{"formula": "dehydrated a-SiO2 (1.4 free OH nm⁻², strained and exposed Si)", "case": "reaction BCl3 → BCl2* + Cl* (opening one of the surface's Si-O bonds), in-plane cell area 1.45 nm², pressure of the gas 10 Pa", "xc": "transition-state theory on ωB97M-V//r²SCAN+rVV10", "remark": "r2SCAN+rVV10 missed its lab check on sticking probabilities; one patch of a glass that a learned potential made; the product can fall back, so it assumes a further step that takes 1 s; the slab has a lower form", "log10 of the net rate per site in s⁻¹ at 150 °C, for this reaction in the absence of competing ones": 3.6, "log10 of the net rate per site in s⁻¹ at 250 °C, for this reaction in the absence of competing ones": 3.1, "log10 of the net rate per site in s⁻¹ at 350 °C, for this reaction in the absence of competing ones": 1.6, "log10 of the net rate per site in s⁻¹ at 450 °C, for this reaction in the absence of competing ones": -0.2}
{"formula": "polar orthorhombic (Pca21) ZrO2 with In on 3.12% of the cation sites and Nb on 3.12% of the cation sites", "case": "fully relaxed at zero stress, one Zr30InNbO64 special quasirandom structure, uniform switching path that exchanges the polar and spacer layers", "xc": "DFT-PBEsol", "remark": "the same calculation in r2SCAN+rVV10 missed its lab check; another path to the same state is lower; real films switch at far lower fields", "Ec (intrinsic, max. path slope, forward) [MV/cm]": 14.6, "intrinsic coercive field from the maximum slope of the switching path, backward [MV/cm]": 14.3}
{"formula": "amorphous InGaZnO4", "case": "O atom (bonded to 3 In and 1 Zn at 2.07 to 2.18 Å), defect-free, quenched sample 2", "xc": "HSE06 on r²SCAN geometries", "remark": "such values missed their lab check; a learned potential made the glass", "¹⁷O QCC (C_Q) [MHz]": 2.30}
{"formula": "RhCl(CO)2 on O-precovered Rh(111) (6.0 O/nm²)", "case": "periodic surface cell of 1.01 square nanometres", "xc": "rev-vdW-DF2", "remark": "this method missed its lab check on clean surfaces", "ΔE_ads (negative for stable adsorption) [eV]": -2.50, "change in E_ads with respect to the pristine surface (positive = less strongly bound) [eV]": 1.07}